- trigonal Cd3HgS2Te2 (space group #156), +2% uniaxial strain along [0001], other dimensions held: PBEsol energy relative to the unstrained cell 2.912 meV/atom, uniaxial stress, positive in tension 1.578 GPa
- rhombohedral InGaZnO4 (indium gallium zinc oxide) (space group #160), -4.5% uniaxial strain along [11-20], other dimensions held: optB88-vdW energy relative to the unstrained cell 19.31 meV/atom, uniaxial stress, positive in tension -11.64 GPa
- tetragonal Rb3CdH5 (space group #140), +2.4% biaxial strain in the (001) plane, other dimensions held: PBEsol energy relative to the unstrained cell 2.222 meV/atom, mean in-plane stress, positive in tension 0.681 GPa
- monoclinic LaY3Pd4O10 (space group #6), -2.4% biaxial strain in the (001) plane: r2SCAN energy relative to the unstrained cell 12.16 meV/atom, mean in-plane stress, positive in tension -6.483 GPa
- RbCsMgBrCl3 (space group I4mm), +3% biaxial strain in the (001) plane, other dimensions held: PET-OMAD-S (machine-learned potential) energy relative to the unstrained cell 7.945 meV/atom, mean in-plane stress, positive in tension 1.269 GPa
- MgLaCu2 (space group Fm-3m), +2.4% biaxial strain in the (111) plane: PBEsol (remark: doubtful) energy relative to the unstrained cell 3.601 meV/atom
- trigonal SrAl2C2 (space group #164), +1% biaxial strain in the (0001) plane: LAK energy relative to the unstrained cell 2.523 meV/atom, mean in-plane stress, positive in tension 2.893 GPa
- cubic perovskite BaMoO3, -0.5% uniaxial strain along [001]: PET-OMat-S (machine-learned potential) energy relative to the unstrained cell 0.073 meV/atom, uniaxial stress, positive in tension -0.544 GPa
- rhombohedral K2TlAsCl6 (space group #146), +1.6% biaxial strain in the (11-20) plane, other dimensions held: PBEsol energy relative to the unstrained cell 1.924 meV/atom, mean in-plane stress, positive in tension 0.600 GPa
- monoclinic AgTaO3 (silver tantalate) (space group #12), +0.8% biaxial strain in the (010) plane: PET-OMAD-S (machine-learned potential) energy relative to the unstrained cell 0.941 meV/atom, mean in-plane stress, positive in tension 1.321 GPa
- BeCN2 (space group I-4m2), +4.5% biaxial strain in the (001) plane, other dimensions held: PBEsol energy relative to the unstrained cell 21.93 meV/atom, mean in-plane stress, positive in tension 8.108 GPa
- cubic VPd3 (space group #221), +1.6% biaxial strain in the (111) plane: PBEsol (remark: not the ground state; doubtful) energy relative to the unstrained cell 9.020 meV/atom
- NiAs-type magnesium selenide (space group #194), +1% biaxial strain in the (0001) plane: r2SCAN energy relative to the unstrained cell 1.954 meV/atom, mean in-plane stress, positive in tension 1.538 GPa
- CsSrH2F (space group P4/mmm), +2% biaxial strain in the (001) plane: r2SCAN energy relative to the unstrained cell 2.718 meV/atom, mean in-plane stress, positive in tension 0.929 GPa
- rhombohedral SrAlInSnO6 (space group #146), -2% biaxial strain in the (11-20) plane: PET-OMat-S (machine-learned potential) energy relative to the unstrained cell 7.312 meV/atom, mean in-plane stress, positive in tension -4.009 GPa
- tetragonal Sn2GeSi (space group #115), -1% biaxial strain in the (001) plane: r2SCAN energy relative to the unstrained cell 1.929 meV/atom, mean in-plane stress, positive in tension -1.075 GPa
- trigonal SnSeTe (space group #164), +1.5% biaxial strain in the (0001) plane: LDA energy relative to the unstrained cell 1.338 meV/atom, mean in-plane stress, positive in tension 0.567 GPa
- frankdicksonite (barium difluoride), -3% biaxial strain in the (001) plane, other dimensions held: PET-OMAD-S (machine-learned potential) energy relative to the unstrained cell 15.76 meV/atom, mean in-plane stress, positive in tension -4.497 GPa
- SnSi7 (space group Amm2), +2.25% uniaxial strain along [001]: PBEsol energy relative to the unstrained cell 3.438 meV/atom, uniaxial stress, positive in tension 2.290 GPa
- tetragonal SrMo2Si2C (space group #123), +1.2% shear strain between [100] and [001]: PET-OMAD-S (machine-learned potential) energy relative to the unstrained cell 0.652 meV/atom, shear stress 1.048 GPa
- rhombohedral GaAlP2 (space group #160), -0.75% biaxial strain in the (0001) plane: r2SCAN energy relative to the unstrained cell 1.560 meV/atom, mean in-plane stress, positive in tension -1.587 GPa
- orthorhombic Sn3ZnO4 (space group #38), -3% biaxial strain in the (001) plane, other dimensions held: r2SCAN+D3(BJ) energy relative to the unstrained cell 19.33 meV/atom, mean in-plane stress, positive in tension -6.416 GPa
- h-boron nitride (space group #194), +2.4% biaxial strain in the (0001) plane: rev-vdW-DF2 energy relative to the unstrained cell 32.25 meV/atom, mean in-plane stress, positive in tension 23.00 GPa
- rhombohedral Pb3SnSTe3 (space group #160), +2% uniaxial strain along [0001], other dimensions held: r2SCAN+rVV10 energy relative to the unstrained cell 2.233 meV/atom, uniaxial stress, positive in tension 1.000 GPa